First-principles data

Within ωB97X-D3(BJ), gaseous CFBr2 (name: dibromofluoromethyl radical) is found to have a Hirshfeld partial charge on carbon of 0.01 e, a Hirshfeld partial charge on fluorine of -0.06 e, a Hirshfeld charge q(Br) per atom of 0.02 e, a Hirshfeld spin on C of 0.62, a Hirshfeld spin on F of 0.10 and a Hirshfeld ρ_s per Br atom of 0.14.

adsorbed CH3CH2NHCH3 on Ni/Si-terminated NiSi(111) was studied in detailed balance with unit sticking on r²SCAN+rVV10//rev-vdW-DF2 (remark: the same calculation in rev-vdW-DF2 missed its lab check on binding energies), where its log10 of the desorption rate constant in s⁻¹ at 200 °C equals -0.8, its log10 of the desorption rate constant in s⁻¹ at 300 °C equals 2.3 and its log10 of the desorption rate constant in s⁻¹ at 400 °C equals 4.5.

the aqueous reaction Si(CH3)3(NHSiH3) + H3PO4 → Si(CH3)3(OP(O)(OH)2) + SiH3(NH2) (undissociated molecules at 1 mol/L in pure water, no explicit solvent) was studied in DLPNO-CCSD(T)/CBS//B3LYP-D4 plus ωB97M-V/SMD solvation (remark: checked against only a few measurements), where its free energy of reaction ΔG_r (T = 25 °C) equals -48.2 kJ mol⁻¹.

P42/nmc tetragonal ZrO2 containing 6.25% silicon on the metal sites (zero external stress, random alloy modelled by one Zr30Si2O64 SQS) was studied in r²SCAN+rVV10 (remark: not checked against measurements), where its min(a_pc, b_pc, c_pc) equals 5.062 Å, its intermediate pseudocubic lattice parameter equals 5.070 Å and its longest pseudocubic lattice constant equals 5.207 Å.

the B + Sn system (two neutral atoms in free space) (lowest-lying state found, measured from the free-atom dissociation limit) was studied in scalar-relativistic PBE0 (remark: not checked against measurements), where its pair potential V(r) at r = 0.9 Å equals 72.13 eV, its pair potential V(r) at r = 1 Å equals 46.77 eV, its pair potential V(r) at r = 1.1 Å equals 30.66 eV, its pair potential V(r) at r = 1.2 Å equals 19.93 eV, its pair potential V(r) at r = 1.3 Å equals 12.55 eV and its pair potential V(r) at r = 1.4 Å equals 7.428 eV.

Within r²SCAN with a full core hole, an O atom (neighbours Zn at 1.96 Å (which has 4 O), Zn at 1.98 Å (4 O), In at 2.16 Å (5 O), In at 2.28 Å (6 O)) in amorphous In-Ga-Zn oxide (In:Ga:Zn = 5:1:3) (defect-free, quenched sample 3, 1 eV broadening, energy scale calibrated to ZnO's measured peak) (remark: not checked against measurements; a learned potential made the glass) is found to have an O K-edge σ_abs at peak 1 of 2 of 1.22 Mb and an oxygen K-edge photoabsorption cross section at peak 2 of 2 of 0.78 Mb.

An H atom (neighbours Zn at 1.58 Å (which has 3 O), Ga at 1.98 Å (4 O); nearest O at 2.44 and 2.53 Å) at an O vacancy holding one H (charge -1; as H on metal; the missing O was bonded to 2 Ga and 1 Zn; nearest metals Zn at 1.9 Å, Ga at 2.0 Å, Ga at 2.7 Å, Ga at 3.2 Å and In at 3.4 Å) in amorphous oxide with a metal composition of In:Ga:Zn = 1:3:2 was studied in LAK on r²SCAN geometries (remark: such values missed their lab check, which had only other elements; a learned potential made the glass; metals trap two of the electrons, and in HSE06 such forms are almost never as stable as charge +1), where its ²H quadrupole coupling constant C_Q equals 0.065 MHz and its quadrupole asymmetry parameter η equals 0.29.

gaseous HfF(NH3)⁺ (singlet, cation of: amminefluorohafnium) was studied in ωB97X-D3(BJ), where its zero-point vibrational energy equals 1.081 eV, its ω_min (harmonic) equals 76 cm⁻¹ and its highest harmonic frequency equals 3521 cm⁻¹.

the aqueous species RuF3(OH)2(H2O)²⁻ (six-coordinate octahedral, total spin 1/2) was studied in ωB97M-V/SMD//B3LYP-D4 with no outer waters, where its E(HOMO) equals -7.674 eV, its lowest unoccupied MO energy (orbital may be spatially diffuse) equals 0.950 eV, its solvation energy from a continuum solvent model equals -976.3 kJ mol⁻¹ and its dipole moment about the center of mass equals 7.32 D.

Within transition-state theory on r²SCAN+rVV10, the reaction O-H* + HfCpCl3 → O-HfCl3* + CpH (HfCpCl3 = trichloro(cyclopentadienyl)hafnium) at a full inhibitor layer of bis(dimethylamino)dimethylsilane (bound by SiMe2(NMe2)2 + H* → SiC4H12N* + C2H7N; 1.7 per nm²), less one molecule per cell, on amorphous HfO2 with 6.7 OH per nm² (1.19 nm² cell, gas at 10 Pa) (remark: not checked against measurements; a higher saddle may lie on the way; an unconfirmed saddle; includes a rearrangement of the surface; one patch of a glass that a learned potential made; other bonds change too; with estimated vibrations) is found to have a log10 of the back-reaction rate constant in s⁻¹ at 250 °C of 5.4.

Within DFT-r2SCAN, polar orthorhombic (Pca21) ZrO2 with 12.5% Ce on the cation sites, the dopants filling adjacent cation planes in turn, normal to the a axis (no applied stress or strain, modeled with a Zr28Ce4O64 cell) is found to have a cell length a of 5.326 Å, a b of 5.124 Å and a unit-cell edge c of 5.146 Å.

Within DFT-r2SCAN, Rh(111) under a methylated silica monolayer that faces it with 2 metal-bound oxygens and 2 hydroxyl groups per Si8O12 cell (a model of a low-k dielectric) (remark: not checked against measurements; an idealized interface; one of the cells came out magnetic) is found to have an energy gained as the hydroxylated monolayer bonds to the metal and releases H2 (positive if favorable) of 0.082 J/m².